Computed values

[HSE06] rhombohedral NaNbO3 in R3c, No. 161: net magnetization = 0.00 μB/atom
[r2SCAN] KCaBr3 in Pnma, No. 62: net magnetization = 0.00 μB/atom
[r2SCAN] CaAg2S2 in P-3m1, No. 164: net magnetization = 0.00 μB/atom
[r2SCAN] Ho2CoAl8 in P4/mmm, No. 123 (remark: 4f moments left out): net magnetization = 0.00 μB/atom
[PBEsol] η-Ta2N3: net magnetization = 0.00 μB/atom
[r2SCAN] Sc3Ti4N8 in C2/m, No. 12: net magnetization = 0.00 μB/atom
[r2SCAN] Y2Ir2Ge in Immm, No. 71: net magnetization = 0.00 μB/atom
[HSE06+D3] Mg2ZnSeS2 in Cmc21, No. 36: net magnetization = 0.00 μB/atom
[HSE06] PbTi2O5 in Pmmn, No. 59: net magnetization = 0.00 μB/atom
[r²SCAN+rVV10] orthorhombic Sr2ScGaO5: net magnetization = 0.00 μB/atom
[r2SCAN] W3Be2B2 in Immm, No. 71: net magnetization = 0.00 μB/atom
[rev-vdW-DF2] Ga2As2Te5 in P-3m1, No. 164: net magnetization = 0.00 μB/atom
[r²SCAN+U] Ba8LaCr7F40 in P1, No. 1 (remark: the magnetic order is undecided): net magnetization = 0.05 μB/atom
[r2SCAN] MoRu6Al5 in Cmmm, No. 65: net magnetization = 0.00 μB/atom
[r2SCAN] ZrSi in Fm-3m, No. 225: net magnetization = 0.00 μB/atom
[r2SCAN] Ho2GaSi in P21/m, No. 11 (remark: 4f moments left out; the magnetic order is undecided): net magnetization = 0.09 μB/atom
[r²SCAN+rVV10] RbInTe in P63mc, No. 186: net magnetization = 0.00 μB/atom
[r2SCAN] ThCo2Ge2 in I4/mmm, No. 139: net magnetization = 0.35 μB/atom
[r2SCAN] Sc3Mg2Pd3 in P63/mcm, No. 193: net magnetization = 0.00 μB/atom
[r²SCAN+U+rVV10] MgMn2SnO6 in R3, No. 146: net magnetization = 0.80 μB/atom
[r2SCAN] K2SiAs2 in Ibam, No. 72: net magnetization = 0.00 μB/atom
[r2SCAN] Co3InSn2 in P6/mmm, No. 191: net magnetization = 0.00 μB/atom
[r2SCAN] La5Si3 in I4/mcm, No. 140: net magnetization = 0.12 μB/atom
[r2SCAN] MoCr2 in Fd-3m, No. 227: net magnetization = 0.00 μB/atom